bare CoSi2(111), ending in a Si-Co-Si trilayer, surface Co atom (bonded to H and 7 Si; 0.5 Å below the adsorbate-free surface's top heavy atom) beside adsorbed atomic H, coverage 0.91 per nm² by r2SCAN on r2SCAN+rVV10 geometries -> initial-state Bader charge of Co (no core hole) -0.91 e, final-state Bader charge of Co, including the core-hole charge -0.66 e
bare Co(0001), surface Co atom (bonded to H and 9 Co, and to S of the adsorbate; 0.2 Å above the adsorbate-free surface's top heavy atom; one of 2 alike) beside reacted H2S (split into S (on Co) and 2 × H (on Co)), coverage 1.19 per nm² by r2SCAN on r2SCAN+rVV10 geometries (remark: other products may be lower) -> initial-state Bader charge of Co (no core hole) 0.19 e, final-state Bader charge of Co, including the core-hole charge 0.05 e, ground-state spin moment on the cobalt atom 1.70 μ_B, m_spin at the Co site (core hole present) 0.35 μ_B
Al3Sc [Pm-3m], Co migration by the vacancy mechanism, on Al's site, paired with a vacancy of Al by r²SCAN -> QTAIM (Bader) net atomic charge of Co at the saddle point -1.94 e, local magnetic moment on Co in the transition state 1.39 μ_B, relaxation volume at the saddle point -0.6 Å3, minimum Co-Al distance at the transition state 2.33 Å, minimum Co-Sc distance at the transition state 2.97 Å
Co dissolved interstitially in amorphous silicon nitride SiN:H with 20% H, charge state -1, averaged over the lowest-energy site in each cell by r²SCAN (remark: the glass is a bond-switching model) -> q_Bader(Co) -0.12 e, spin moment of the whole cell (N↑ − N↓) 0.5 μ_B
Ta4N5 [I4/m], substitutional Co impurity at the N site, lowest-energy inequivalent site by r²SCAN -> Co Bader charge -0.41 e, atomic magnetic moment of cobalt 0.0 μ_B, defect relaxation volume 2.7 Å3, shortest cobalt-nitrogen distance 2.32 Å, shortest cobalt-tantalum distance 2.45 Å
lone cobalt adatom on suspended monolayer graphene with a subnanometre pore of one missing C6 ring, its 6 rim atoms replaced by nitrogen, where the adatom comes to rest by r2SCAN+rVV10 -> q_Bader(Co) 1.00 e, r_min(Co–N) 2.00 Å
bare (010) surface of NiSi (space group Pnma, b < a and b < c), Co atom (bonded to 3 C and N, and to Si and Ni of the surface) of intact adsorbed Co(CO)3(NO), surface coverage 0.89 nm⁻² by r2SCAN on r2SCAN+rVV10 geometries (remark: the thin slab distorts; the surface is metastable, as it has a lower form; partly dissociated, with a bond stretched by over 18%; a bond of the surface opens) -> initial-state Bader charge of Co (no core hole) 0.52 e, final-state Bader charge of Co, including the core-hole charge 0.37 e, adsorbate's uptake of Bader electrons in response to core ionisation (overstates the charge transfer) 0.94
one Co atom on free-standing monolayer 1T-ZrS2 with two S vacancies, one in each face and as close as they can be, where it lands by r2SCAN+rVV10 -> q_Bader(Co) -0.61 e, r_min(Co–S) 2.20 Å, r_min(Co–Zr) 2.51 Å
WC [P-6m2], Co diffusion via vacancies, on the C sublattice, in a pair with one C vacancy by r²SCAN -> cobalt Bader net charge in the minimum-energy state -0.85 e, Co magnetic moment in the lowest-energy configuration 0.0 μ_B, relaxation volume in the lowest-energy state 7.8 Å3, minimum Co-C distance in the ground state 2.04 Å, minimum Co-W distance in the ground state 2.19 Å
bare a-InGaZnO4 surface, Co atom (bonded to 7 C, and to Ga of the surface) of intact adsorbed CoCp(CO)2, surface coverage 0.86 nm⁻² by r2SCAN on r2SCAN+rVV10 geometries (remark: one small patch, and a learned potential made the glass; a bond of the surface opens) -> initial-state Bader charge of Co (no core hole) 0.47 e, final-state Bader charge of Co, including the core-hole charge 0.35 e, adsorbate's uptake of Bader electrons in response to core ionisation (overstates the charge transfer) 0.37
TaSi2 [P6222], interstitial Co by r²SCAN -> Co Bader charge -1.99 e, atomic magnetic moment of cobalt 0.0 μ_B, defect relaxation volume 12.7 Å3, shortest cobalt-silicon distance 2.09 Å, shortest cobalt-tantalum distance 2.67 Å
amorphous Al2O3 with 7.2 OH per nm², Co atom (bonded to 7 C) of intact adsorbed CoCp(CO)2, coverage 0.90 per nm² by r2SCAN on r2SCAN+rVV10 geometries (remark: one small patch, and a learned potential made the glass; the surface is metastable, as it has a lower form) -> initial-state Bader charge of Co (no core hole) 0.56 e, final-state Bader charge of Co, including the core-hole charge 0.47 e, adsorbate's uptake of Bader electrons in response to core ionisation (overstates the charge transfer) 0.09
MoN [Pnma], Co diffusion via vacancies, on the Mo site, paired with a V_Mo, axes b < c < a by r²SCAN -> QTAIM (Bader) net atomic charge of Co at the saddle point 0.87 e, local magnetic moment on Co in the transition state 1.79 μ_B, relaxation volume at the saddle point -3.9 Å3, minimum Co-N distance at the transition state 2.03 Å, minimum Co-Mo distance at the transition state 2.45 Å
Ti3SiC2 [P63/mmc], Co on Si's site by r²SCAN -> Co Bader charge -0.92 e, atomic magnetic moment of cobalt 1.19 μ_B, defect relaxation volume 3.4 Å3, shortest cobalt-silicon distance 2.37 Å, shortest cobalt-titanium distance 2.62 Å
ZnTe [F-43m], Co on Zn's site at the intrinsic stacking fault on (111), charge state 0 by r²SCAN -> net atomic charge of Co from Bader analysis, site nearest the fault plane 0.61 e, nearest-neighbor distance of Co on the site nearest the fault plane 2.606 Å, net atomic charge of Co from Bader analysis, far from the fault 0.60 e, nearest-neighbor distance of Co far from the fault 2.604 Å, ΔV_rel at a site remote from the fault plane -3.7 Å3
clean (001)-oriented C54 TiSi2 surface, Co atom (bonded to 7 C, and to Si and Ti of the surface) of intact adsorbed CoCp(CO)2, surface coverage 0.64 nm⁻² by r2SCAN on r2SCAN+rVV10 geometries (remark: the thin slab distorts; the surface is metastable, as it has a lower form; at best metastable, as a reacted form is lower; a bond of the surface opens) -> initial-state Bader charge of Co (no core hole) 0.47 e, final-state Bader charge of Co, including the core-hole charge 0.35 e, adsorbate's uptake of Bader electrons in response to core ionisation (overstates the charge transfer) 0.95